Calculations on Pd3Te2 (Cmcm, No. 63) (r2SCAN structure, axes a < c < b) with PBEsol + Boltzmann transport with a constant relaxation time (remark: the same calculation in r2SCAN missed its lab check on Hall coefficients for a constant mean free path; a component's sign depends on the scattering that is assumed; so anisotropic that a polycrystal's value can lie far from the mean) yield an ordinary RH (B ∥ a, B → 0, 295 K) of 1.50 ×10⁻¹⁰ m³/C, an initial slope dρ_H/dB of the ordinary Hall resistivity for B ∥ b at 295 K (negative if electron-like) of -0.254 ×10⁻¹⁰ m³/C, a low-field ordinary Hall coefficient RH at 295 K for B ∥ c of 1.51 ×10⁻¹⁰ m³/C and an ordinary RH at 295 K (low-field limit, directional average, negative if electron-like) of 0.918 ×10⁻¹⁰ m³/C.

Calculations on Ag2La (Imma, No. 74) (r2SCAN structure, axes a < b < c) with LAK + Boltzmann transport with a constant mean free path (remark: the same calculation in r2SCAN missed its lab check; a component's sign depends on the scattering that is assumed) yield an ordinary RH (B ∥ a, B → 0, 295 K) of -3.26 ×10⁻¹⁰ m³/C, an initial slope dρ_H/dB of the ordinary Hall resistivity for B ∥ b at 295 K (negative if electron-like) of 1.25 ×10⁻¹⁰ m³/C, a low-field ordinary Hall coefficient RH at 295 K for B ∥ c of -0.135 ×10⁻¹⁰ m³/C and an ordinary RH at 295 K (low-field limit, directional average, negative if electron-like) of -0.715 ×10⁻¹⁰ m³/C.

With r²SCAN + spin-orbit coupling + Boltzmann transport with a constant mean free path, we obtain for CsCl-type TlCa (Pm-3m, No. 221) (r2SCAN structure) (remark: the same calculation in r2SCAN missed its lab check) an ordinary Hall coefficient R0 in the weak-field limit at 295 K (negative for electron-like carriers) of 0.146 ×10⁻¹⁰ m³/C.

With PBEsol + Boltzmann transport with a constant relaxation time, we obtain for La3ZrSb5 (P63/mcm) (r2SCAN structure) (remark: the same calculation in r2SCAN missed its lab check on Hall coefficients for a constant mean free path; without dispersion, so weakly bound layers or chains may lie too far apart; may not be converged; so anisotropic that a polycrystal's value can lie far from the mean) an ordinary RH (B ∥ a, B → 0, 295 K) of 10.2 ×10⁻¹⁰ m³/C, a low-field ordinary Hall coefficient RH at 295 K for B ∥ c of -8.88 ×10⁻¹⁰ m³/C and an ordinary RH at 295 K (low-field limit, directional average, negative if electron-like) of 3.81 ×10⁻¹⁰ m³/C.

Calculations on Zr5Ge3 (P63/mcm) (r2SCAN structure) with HSE06 + Boltzmann transport with a constant mean free path (remark: the same calculation in r2SCAN missed its lab check) yield an ordinary RH (B ∥ a, B → 0, 295 K) of -0.286 ×10⁻¹⁰ m³/C, a low-field ordinary Hall coefficient RH at 295 K for B ∥ c of 14.9 ×10⁻¹⁰ m³/C and an ordinary RH at 295 K (low-field limit, directional average, negative if electron-like) of 4.79 ×10⁻¹⁰ m³/C.

Calculations on Ag8Ca3 (Im-3m, No. 229) (r2SCAN structure) with r²SCAN + Boltzmann transport with a constant mean free path (remark: this method missed its lab check; the bands' parts of the mean Hall coefficient nearly cancel, so unequal scattering could change even its sign) yield an ordinary Hall coefficient R0 in the weak-field limit at 295 K (negative for electron-like carriers) of -3.67 ×10⁻¹⁰ m³/C.

With HSE06 + Boltzmann transport with a constant mean free path, we obtain for Ni6MgGe6 (P6/mmm, No. 191) (r2SCAN structure) (remark: the same calculation in r2SCAN missed its lab check; so anisotropic that a polycrystal's value can lie far from the mean) an ordinary RH (B ∥ a, B → 0, 295 K) of -1.31 ×10⁻¹⁰ m³/C, a low-field ordinary Hall coefficient RH at 295 K for B ∥ c of -5.50 ×10⁻¹⁰ m³/C and an ordinary RH at 295 K (low-field limit, directional average, negative if electron-like) of -2.71 ×10⁻¹⁰ m³/C.

With r²SCAN + spin-orbit coupling + Boltzmann transport with a constant relaxation time, we obtain for TaNiP (Pnma) (r2SCAN structure, axes b < a < c) (remark: the same calculation in r2SCAN missed its lab check on Hall coefficients for a constant mean free path) an ordinary RH (B ∥ a, B → 0, 295 K) of 15.3 ×10⁻¹⁰ m³/C, an initial slope dρ_H/dB of the ordinary Hall resistivity for B ∥ b at 295 K (negative if electron-like) of 12.4 ×10⁻¹⁰ m³/C, a low-field ordinary Hall coefficient RH at 295 K for B ∥ c of -65.8 ×10⁻¹⁰ m³/C and an ordinary RH at 295 K (low-field limit, directional average, negative if electron-like) of -12.7 ×10⁻¹⁰ m³/C.

Calculations on YNiAl2 (Cmcm) (r2SCAN structure, axes a < c < b) with PBEsol + Boltzmann transport with a constant relaxation time (remark: the same calculation in r2SCAN missed its lab check on Hall coefficients for a constant mean free path; a component's sign depends on the scattering that is assumed; so anisotropic that a polycrystal's value can lie far from the mean) yield an ordinary RH (B ∥ a, B → 0, 295 K) of -0.015 ×10⁻¹⁰ m³/C, an initial slope dρ_H/dB of the ordinary Hall resistivity for B ∥ b at 295 K (negative if electron-like) of 2.91 ×10⁻¹⁰ m³/C, a low-field ordinary Hall coefficient RH at 295 K for B ∥ c of 3.66 ×10⁻¹⁰ m³/C and an ordinary RH at 295 K (low-field limit, directional average, negative if electron-like) of 2.19 ×10⁻¹⁰ m³/C.

Calculations on ZnPdY (P-62m, No. 189) (r2SCAN structure) with PBEsol + Boltzmann transport with a constant relaxation time (remark: the same calculation in r2SCAN missed its lab check on Hall coefficients for a constant mean free path; a component's sign depends on the scattering that is assumed; so anisotropic that a polycrystal's value can lie far from the mean) yield an ordinary RH (B ∥ a, B → 0, 295 K) of -1.80 ×10⁻¹⁰ m³/C, a low-field ordinary Hall coefficient RH at 295 K for B ∥ c of -5.67 ×10⁻¹⁰ m³/C and an ordinary RH at 295 K (low-field limit, directional average, negative if electron-like) of -3.09 ×10⁻¹⁰ m³/C.

Calculations on NaPd3H2 (Cmmm) (r2SCAN structure, axes c < a < b) with LAK + Boltzmann transport with a constant mean free path (remark: the same calculation in r2SCAN missed its lab check; the mean Hall coefficient's sign depends on the scattering that is assumed; so anisotropic that a polycrystal's value can lie far from the mean) yield an ordinary RH (B ∥ a, B → 0, 295 K) of 0.123 ×10⁻¹⁰ m³/C, an initial slope dρ_H/dB of the ordinary Hall resistivity for B ∥ b at 295 K (negative if electron-like) of 0.483 ×10⁻¹⁰ m³/C, a low-field ordinary Hall coefficient RH at 295 K for B ∥ c of -0.373 ×10⁻¹⁰ m³/C and an ordinary RH at 295 K (low-field limit, directional average, negative if electron-like) of 0.078 ×10⁻¹⁰ m³/C.

Calculations on CuAu-type BiLi (r2SCAN structure) with PBEsol + Boltzmann transport with a constant mean free path (remark: the same calculation in r2SCAN missed its lab check; a component's sign depends on the scattering that is assumed; so anisotropic that a polycrystal's value can lie far from the mean) yield an ordinary RH (B ∥ a, B → 0, 295 K) of 1.38 ×10⁻¹⁰ m³/C, a low-field ordinary Hall coefficient RH at 295 K for B ∥ c of -0.430 ×10⁻¹⁰ m³/C and an ordinary RH at 295 K (low-field limit, directional average, negative if electron-like) of 0.779 ×10⁻¹⁰ m³/C.

With LAK + Boltzmann transport with a constant relaxation time, we obtain for InPt5As (P4/mmm, No. 123) (r2SCAN structure) (remark: the same calculation in r2SCAN missed its lab check on Hall coefficients for a constant mean free path; a component's sign depends on the scattering that is assumed) an ordinary RH (B ∥ a, B → 0, 295 K) of 12.8 ×10⁻¹⁰ m³/C, a low-field ordinary Hall coefficient RH at 295 K for B ∥ c of 6.16 ×10⁻¹⁰ m³/C and an ordinary RH at 295 K (low-field limit, directional average, negative if electron-like) of 10.6 ×10⁻¹⁰ m³/C.

With r²SCAN + Boltzmann transport with a constant relaxation time, we obtain for AlAuCa (Pnma, No. 62) (r2SCAN structure, axes b < a < c) (remark: this method missed its lab check on Hall coefficients for a constant mean free path) an ordinary RH (B ∥ a, B → 0, 295 K) of 3.15 ×10⁻¹⁰ m³/C, an initial slope dρ_H/dB of the ordinary Hall resistivity for B ∥ b at 295 K (negative if electron-like) of -1.48 ×10⁻¹⁰ m³/C, a low-field ordinary Hall coefficient RH at 295 K for B ∥ c of 2.81 ×10⁻¹⁰ m³/C and an ordinary RH at 295 K (low-field limit, directional average, negative if electron-like) of 1.49 ×10⁻¹⁰ m³/C.

With r²SCAN + spin-orbit coupling + Boltzmann transport with a constant relaxation time, we obtain for CsCl-type LaAg (Pm-3m) (r2SCAN structure) (remark: the same calculation in r2SCAN missed its lab check on Hall coefficients for a constant mean free path; the lattice has imaginary phonons at 295 K in one or more functionals) an ordinary Hall coefficient R0 in the weak-field limit at 295 K (negative for electron-like carriers) of 1.28 ×10⁻¹⁰ m³/C.

Calculations on Cs (cesium) (P6_3/mmc, No. 194) (r2SCAN structure) with LAK + Boltzmann transport with a constant relaxation time (remark: the same calculation in r2SCAN missed its lab check on Hall coefficients for a constant mean free path) yield an ordinary RH (B ∥ a, B → 0, 295 K) of -7.67 ×10⁻¹⁰ m³/C, a low-field ordinary Hall coefficient RH at 295 K for B ∥ c of -7.20 ×10⁻¹⁰ m³/C and an ordinary RH at 295 K (low-field limit, directional average, negative if electron-like) of -7.51 ×10⁻¹⁰ m³/C.

Calculations on Heusler AlTaNi2 (r2SCAN structure) with LAK + Boltzmann transport with a constant relaxation time (remark: the same calculation in r2SCAN missed its lab check on Hall coefficients for a constant mean free path; the lattice has imaginary phonons at 295 K in one or more functionals) yield an ordinary Hall coefficient R0 in the weak-field limit at 295 K (negative for electron-like carriers) of 1.43 ×10⁻¹⁰ m³/C.

Calculations on Sn6Ru4Y (I-42m, No. 121) (r2SCAN structure) with PBEsol + Boltzmann transport with a constant mean free path (remark: the same calculation in r2SCAN missed its lab check) yield an ordinary RH (B ∥ a, B → 0, 295 K) of 3.66 ×10⁻¹⁰ m³/C, a low-field ordinary Hall coefficient RH at 295 K for B ∥ c of 8.40 ×10⁻¹⁰ m³/C and an ordinary RH at 295 K (low-field limit, directional average, negative if electron-like) of 5.24 ×10⁻¹⁰ m³/C.

With PBEsol + Boltzmann transport with a constant mean free path, we obtain for Zn13Rh (C2/m, No. 12) (r2SCAN structure, axes c < b < a) (remark: the same calculation in r2SCAN missed its lab check; a component's sign depends on the scattering that is assumed) an ordinary RH at 295 K (low-field limit, directional average, negative if electron-like) of 1.14 ×10⁻¹⁰ m³/C.

Calculations on Y3Ge5 (Fdd2, No. 43) (r2SCAN structure, axes a < c < b) with PBEsol + Boltzmann transport with a constant relaxation time (remark: the same calculation in r2SCAN missed its lab check on Hall coefficients for a constant mean free path; a component's sign depends on the scattering that is assumed; so anisotropic that a polycrystal's value can lie far from the mean) yield an ordinary RH (B ∥ a, B → 0, 295 K) of 3.19 ×10⁻¹⁰ m³/C, an initial slope dρ_H/dB of the ordinary Hall resistivity for B ∥ b at 295 K (negative if electron-like) of 0.628 ×10⁻¹⁰ m³/C, a low-field ordinary Hall coefficient RH at 295 K for B ∥ c of 8.59 ×10⁻¹⁰ m³/C and an ordinary RH at 295 K (low-field limit, directional average, negative if electron-like) of 4.14 ×10⁻¹⁰ m³/C.

With r²SCAN + Boltzmann transport with a constant mean free path, we obtain for La3InC (Pm-3m) (r2SCAN structure) (remark: this method missed its lab check; the bands' parts of the mean Hall coefficient nearly cancel, so unequal scattering could change even its sign) an ordinary Hall coefficient R0 in the weak-field limit at 295 K (negative for electron-like carriers) of 5.72 ×10⁻¹⁰ m³/C.

Calculations on SnPdMgLi (F-43m, No. 216) (r2SCAN structure) with r²SCAN + spin-orbit coupling + Boltzmann transport with a constant mean free path (remark: the same calculation in r2SCAN missed its lab check) yield an ordinary Hall coefficient R0 in the weak-field limit at 295 K (negative for electron-like carriers) of 2.60 ×10⁻¹⁰ m³/C.

Calculations on IrLaSi3 (I4mm, No. 107) (r2SCAN structure) with PBEsol + Boltzmann transport with a constant relaxation time (remark: the same calculation in r2SCAN missed its lab check on Hall coefficients for a constant mean free path) yield an ordinary RH (B ∥ a, B → 0, 295 K) of 0.538 ×10⁻¹⁰ m³/C, a low-field ordinary Hall coefficient RH at 295 K for B ∥ c of 3.82 ×10⁻¹⁰ m³/C and an ordinary RH at 295 K (low-field limit, directional average, negative if electron-like) of 1.63 ×10⁻¹⁰ m³/C.

With r²SCAN + Boltzmann transport with a constant relaxation time, we obtain for OsLuB2 (Pnma, No. 62) (r2SCAN structure, axes b < a < c) (remark: this method missed its lab check on Hall coefficients for a constant mean free path; a component's sign depends on the scattering that is assumed) an ordinary RH (B ∥ a, B → 0, 295 K) of -18.7 ×10⁻¹⁰ m³/C, an initial slope dρ_H/dB of the ordinary Hall resistivity for B ∥ b at 295 K (negative if electron-like) of -1.94 ×10⁻¹⁰ m³/C, a low-field ordinary Hall coefficient RH at 295 K for B ∥ c of -3.81 ×10⁻¹⁰ m³/C and an ordinary RH at 295 K (low-field limit, directional average, negative if electron-like) of -8.14 ×10⁻¹⁰ m³/C.

With LAK + Boltzmann transport with a constant relaxation time, we obtain for NiAs-type BiRh (P6_3/mmc, No. 194) (r2SCAN structure) (remark: the same calculation in r2SCAN missed its lab check on Hall coefficients for a constant mean free path; the lattice has imaginary phonons at 295 K in one or more functionals; the mean Hall coefficient's sign depends on the scattering that is assumed) an ordinary RH (B ∥ a, B → 0, 295 K) of 0.500 ×10⁻¹⁰ m³/C, a low-field ordinary Hall coefficient RH at 295 K for B ∥ c of 1.12 ×10⁻¹⁰ m³/C and an ordinary RH at 295 K (low-field limit, directional average, negative if electron-like) of 0.707 ×10⁻¹⁰ m³/C.

Calculations on Pd5Pb3 (C2/c) (r2SCAN structure, axes c < b < a) with LAK + Boltzmann transport with a constant mean free path (remark: the same calculation in r2SCAN missed its lab check) yield an ordinary RH at 295 K (low-field limit, directional average, negative if electron-like) of -0.143 ×10⁻¹⁰ m³/C.

Calculations on Ni4LuP2 (P4_2/mnm, No. 136) (r2SCAN structure) with LAK + Boltzmann transport with a constant mean free path (remark: the same calculation in r2SCAN missed its lab check) yield an ordinary RH (B ∥ a, B → 0, 295 K) of 0.966 ×10⁻¹⁰ m³/C, a low-field ordinary Hall coefficient RH at 295 K for B ∥ c of 5.85 ×10⁻¹⁰ m³/C and an ordinary RH at 295 K (low-field limit, directional average, negative if electron-like) of 2.59 ×10⁻¹⁰ m³/C.

With HSE06 + Boltzmann transport with a constant mean free path, we obtain for AuSb2 (gold diantimonide) (Pa-3, No. 205) (r2SCAN structure) (remark: the same calculation in r2SCAN missed its lab check) an ordinary Hall coefficient R0 in the weak-field limit at 295 K (negative for electron-like carriers) of -1.03 ×10⁻¹⁰ m³/C.

Calculations on InPt (C2/m, No. 12) (r2SCAN structure, axes b < c < a) with r²SCAN + Boltzmann transport with a constant relaxation time (remark: this method missed its lab check on Hall coefficients for a constant mean free path; so anisotropic that a polycrystal's value can lie far from the mean) yield an ordinary RH at 295 K (low-field limit, directional average, negative if electron-like) of 1.67 ×10⁻¹⁰ m³/C.

Calculations on FeB-type PtY (Pnma, No. 62) (r2SCAN structure, axes b < c < a) with LAK + Boltzmann transport with a constant relaxation time (remark: the same calculation in r2SCAN missed its lab check on Hall coefficients for a constant mean free path; a component's sign depends on the scattering that is assumed) yield an ordinary RH (B ∥ a, B → 0, 295 K) of 1.90 ×10⁻¹⁰ m³/C, an initial slope dρ_H/dB of the ordinary Hall resistivity for B ∥ b at 295 K (negative if electron-like) of -0.270 ×10⁻¹⁰ m³/C, a low-field ordinary Hall coefficient RH at 295 K for B ∥ c of 1.54 ×10⁻¹⁰ m³/C and an ordinary RH at 295 K (low-field limit, directional average, negative if electron-like) of 1.06 ×10⁻¹⁰ m³/C.

With LAK + Boltzmann transport with a constant mean free path, we obtain for LuNiAl2 (Cmcm) (r2SCAN structure, axes a < c < b) (remark: the same calculation in r2SCAN missed its lab check; a component's sign depends on the scattering that is assumed; so anisotropic that a polycrystal's value can lie far from the mean) an ordinary RH (B ∥ a, B → 0, 295 K) of 1.49 ×10⁻¹⁰ m³/C, an initial slope dρ_H/dB of the ordinary Hall resistivity for B ∥ b at 295 K (negative if electron-like) of 4.36 ×10⁻¹⁰ m³/C, a low-field ordinary Hall coefficient RH at 295 K for B ∥ c of 2.42 ×10⁻¹⁰ m³/C and an ordinary RH at 295 K (low-field limit, directional average, negative if electron-like) of 2.76 ×10⁻¹⁰ m³/C.

Calculations on MgCu2-type CaAl2 (r2SCAN structure) with HSE06 + Boltzmann transport with a constant mean free path (remark: the same calculation in r2SCAN missed its lab check) yield an ordinary Hall coefficient R0 in the weak-field limit at 295 K (negative for electron-like carriers) of 3.03 ×10⁻¹⁰ m³/C.